DFT results

Crystal; Symmetry; Functional; Result
YMgZr2Ir4; R-3m; r²SCAN; "interband imaginary permittivity ε″ at 3 eV 13; interband imaginary permittivity ε″ at 5 eV 15"
MgAg₂Ga; Fm3̄m, No. 225; r²SCAN; formation energy -0.12 eV per atom
Zr4NiP; P4/mcc; r²SCAN; "absorption cross section per unit volume of a small sphere in water from 400 to 700 nm 15 μm²/μm³; absorption cross section per unit volume of a small sphere in water from 700 to 1350 nm 4.8 μm²/μm³"
TlLa₅Se₈; I4̄, No. 82; r2SCAN+rVV10; "Se 4p orbital occupancy per atom 4.6; occupied Se 4p band center relative to the valence band maximum -2.29 eV"